First-principles data

Zr3TiTa4Si4 (space group Amm2) / r2SCAN / energy of formation: -0.7 eV per atom
Ge6S5Se (space group P-3m1) / HSE06 / energy of formation: -0.1 eV per atom
Mg4Sn3GeN8 (space group P1) / r2SCAN+SOC (remark: doubtful: it includes the strain energy of another functional's geometry) / energy of formation: -0.5 eV per atom
Au2Ga2SSe3 (space group C2) / PET-OMat-S (machine-learned potential) / energy of formation: -0.4 eV per atom
MgNbSb (space group P4/nmm) / r2SCAN / energy of formation: -0.3 eV per atom
STe2 (space group Fmmm) / LDA / energy of formation: 0.1 eV per atom
InPO4 (space group F-43m) / rSCAN / energy of formation: -2.1 eV per atom
Ca2MgY3Te3Se3 (space group Cm) / LDA (remark: doubtful: it includes the strain energy of another functional's geometry) / energy of formation: -1.6 eV per atom
ZrTaAu8 (space group Cmmm) / SOGGA / energy of formation: -0.2 eV per atom
Cd4HgSeTe4 (space group I-4) / WC (remark: doubtful: it includes the strain energy of another functional's geometry) / energy of formation: -0.3 eV per atom
LaZnAl (space group Imma) / r2SCAN / energy of formation: -0.5 eV per atom
Nb4AlC2As (space group P-6m2) / HSE06 (remark: doubtful: it includes the strain energy of another functional's geometry) / energy of formation: -0.7 eV per atom
InGa5Se5S (space group Cm) / HSE06+D3(BJ) / energy of formation: -0.7 eV per atom
ScPt3Al2 (space group P4/mmm) / RPA@r2SCAN / energy of formation: -1.1 eV per atom
YZrZn4 (space group F-43m) / HSE06 / energy of formation: -0.3 eV per atom
Ga2In4N3As3 (space group Pmm2) / PBEsol / energy of formation: 0.0 eV per atom
Hf2ZrTiN4 (space group P-6m2) / r2SCAN / energy of formation: -1.8 eV per atom
AgInSnO4 (space group I-4) / PBEsol / energy of formation: -1.0 eV per atom
InGeTe (space group R-3m) / r2SCAN (remark: doubtful: it includes the strain energy of another functional's geometry) / energy of formation: -0.3 eV per atom
Sc3CuGa5 (space group P-62m) / r2SCAN / energy of formation: -0.6 eV per atom
Hf3Al2B4 (space group R32) / PET-OMat-S (machine-learned potential) / energy of formation: -0.5 eV per atom
Hf3Rh6ZnGa2 (space group Immm) / vdW-DF-C09 (remark: doubtful: it includes the strain energy of another functional's geometry) / energy of formation: -0.9 eV per atom
Mg3ZrIr4 (space group P4/mmm) / LAK / energy of formation: -0.7 eV per atom
CsRhTe2 (space group R-3m) / BEEF-vdW / energy of formation: -0.6 eV per atom
NaKTl2Br4 (space group Cmmm) / LDA / energy of formation: -1.5 eV per atom
GaAl3PAs3 (space group Pm) / r2SCAN / energy of formation: -0.6 eV per atom
RbK4AuP2 (space group R-3m) / vdW-DF-cx / energy of formation: -0.5 eV per atom
K3Mg2BiO6 (space group C2/m) / TM (remark: doubtful: it includes the strain energy of another functional's geometry) / energy of formation: -1.9 eV per atom
CuGaS2 (space group P63/mmc) / SevenNet-l3i5 (machine-learned potential) / energy of formation: -0.4 eV per atom
CrAu3 (space group Pm-3m) / rVV10 / energy of formation: 0.1 eV per atom
Ca2Pd3Sn2 (space group R3m) / OFR2 / energy of formation: -0.7 eV per atom
MgZn2Te3 (space group P-4m2) / r2SCAN+D3(BJ) / energy of formation: -0.7 eV per atom